First-principles data

* orthorhombic YMnO3: DFT (r2SCAN) spin-spiral energy gain over the lowest collinear state 0.0 meV per magnetic atom, spin rotation per unit length along the spiral propagation direction 0 ° per nm, angle away from parallel or antiparallel alignment for the spiral's nearest rotating spins 0.00 degrees, relative reduction in the energy cost of a spin twist due to competing magnetic couplings 90 %
* LaRhSn [P-62m], neutral La vacancy, La-rich: DFT (r2SCAN) formation enthalpy 3.92 eV